Computed values

1. GaBP$_{2}$ [P$\bar{4}$m2], Si-for-P substitution, 1/16 substitution: DFT-PBEsol (remark: doubtful) net spin moment of the cell 0.480 μB, largest spin moment on one atom 0.047 μB
2. CsMnBr$_{3}$ [P6$_{3}$/mmc], neutral vacant Mn site, 30 atoms per supercell: WC (remark: not the ground state) net spin moment of the cell 23 μB, largest spin moment on one atom 4.465 μB
3. ScInAl$_{2}$N$_{4}$ [P3m1], neutral vacant In site, 32 atoms per supercell: TPSS net spin moment of the cell 3 μB, largest spin moment on one atom 0.476 μB
4. ringwoodite (Mg$_{2}$SiO$_{4}$), Lu-for-Mg substitution, 1/8 substitution: AM05 (remark: doubtful: the moment doesn't fit the electron count, so bands are partly filled on this k-mesh) net spin moment of the cell 0.794 μB, largest spin moment on one atom 0.292 μB
5. ε-GaSe, Ti-for-Ga substitution (site 1 of 2), 1/16 substitution: rVV10 net spin moment of the cell 1 μB, largest spin moment on one atom 0.692 μB
6. La$_{2}$Sn$_{2}$O$_{7}$ [Fd$\bar{3}$m], H-for-O substitution (next to 4 La), 1/28 substitution: DFT-HSE06 (remark: doubtful) net spin moment of the cell 0.500 μB, largest spin moment on one atom 0.050 μB
7. ordered In$_{0.5}$Ga$_{0.5}$As [C222], neutral In on the As site (site 2 of 2), 24 atoms per supercell: DFT-r2SCAN (remark: doubtful: the moment doesn't fit the electron count, so bands are partly filled on this k-mesh) net spin moment of the cell 0.589 μB, largest spin moment on one atom 0.071 μB
8. Ag$_{2}$Cr$_{2}$O$_{7}$ [C2/m], vanadium-for-Cr substitution, 1/6 substitution: mBEEF (remark: doubtful: the moment doesn't fit the electron count, so bands are partly filled on this k-mesh) net spin moment of the cell 0.597 μB, largest spin moment on one atom 0.148 μB
9. MnCo$_{4}$Ga$_{3}$ [R$\bar{3}$m], Ru-for-Co substitution (8-fold site), 1/16 substitution: DFT-r2SCAN (remark: doubtful) net spin moment of the cell 21.64 μB, largest spin moment on one atom 3.440 μB
10. CsC$_{2}$N$_{2}$I$_{3}$ [Pmmn], O-for-N substitution, 1/8 substitution: DFT-PBEsol net spin moment of the cell 1 μB, largest spin moment on one atom 0.301 μB
11. Mg$_{2}$Zn$_{3}$Se$_{2}$Te$_{3}$ [Cm], In-for-Zn substitution (site 1 of 3), 1/9 substitution: PBEsol+D3 (remark: doubtful: the moment doesn't fit the electron count, so bands are partly filled on this k-mesh) net spin moment of the cell 0.873 μB, largest spin moment on one atom 0.230 μB
12. Ti2WMn3 [P4/mmm], Fe substituting for Mn (8-fold site), 16.7% Fe: DFT-r2SCAN net spin moment of the cell 0.001 μB, largest spin moment on one atom 0.001 μB
13. Mg$_{3}$Hg$_{2}$ZnTe$_{6}$ [P3m1], As-for-Te substitution (next to 4 Hg), 1/18 substitution: vdW-DF2 (remark: doubtful) net spin moment of the cell 0.333 μB, largest spin moment on one atom 0.058 μB
14. γ-InSe [R3m], Nb substituting for In (site 2 of 2), 1 in 14: TM net spin moment of the cell 2 μB, largest spin moment on one atom 1.282 μB
15. InGaSe$_{3}$ [C2/m], Hg-for-Ga substitution, 1/6 substitution: DFT (LDA) (remark: doubtful) net spin moment of the cell 0.000 μB, largest spin moment on one atom 0.000 μB
16. VZn$_{7}$ [Fm$\bar{3}$m], neutral Zn on the vanadium site, 32 atoms per supercell: DFT-PBEsol (remark: doubtful) net spin moment of the cell 2.144 μB
17. Ga$_{2}$Se$_{2}$Te [I4$_{1}$md], Ti-for-Ga substitution, 1/16 substitution: r2SCAN+rVV10 net spin moment of the cell 1 μB, largest spin moment on one atom 0.861 μB
18. SnGeSSe3 [P3m1], Sb substituting for Ge (next to 6 Se), 1 in 6: r2SCANh (remark: doubtful) net spin moment of the cell 0.500 μB, largest spin moment on one atom 0.057 μB
19. Ba2TiO4 [P21/c], Fe substituting for Ti, 1 in 4: DFT-r2SCAN net spin moment of the cell 4 μB, largest spin moment on one atom 2.930 μB
20. ordered Ga$_{0.4}$Al$_{0.6}$As [Cm], neutral vacant As site (site 1 of 5), 30 atoms per supercell: DFT-PBEsol (remark: doubtful) net spin moment of the cell 0.326 μB, largest spin moment on one atom 0.036 μB
21. 2H-YCuO$_{2}$, P-for-Cu substitution, 1/8 substitution: r2SCAN+rVV10 net spin moment of the cell 2 μB, largest spin moment on one atom 0.480 μB
22. Ta2O5 [Cmmm], Mn substituting for Ta, 1 in 12: PBEsol+U net spin moment of the cell 2 μB, largest spin moment on one atom 2.741 μB
23. Sr$_{4}$RuGaO$_{8}$ [Cmmm], neutral Ga interstitial, 28 atoms per supercell: DFT (LDA) (remark: not the ground state) net spin moment of the cell 2.998 μB, largest spin moment on one atom 1.035 μB
24. CdCN$_{2}$ [R$\bar{3}$m], Fe-for-Cd substitution, 1/13 substitution: DFT-PBEsol net spin moment of the cell 4 μB, largest spin moment on one atom 3.412 μB